DFT results

At the DD-r²SCANH level, a neutral missing lead atom (V_Pb) in caesium lead iodide in Cmcm (supercell size: 30 atoms) shows a calculated largest gap near E_F of 2.641 eV and a highest spin magnetic moment among all atomic sites of 0.303 μB.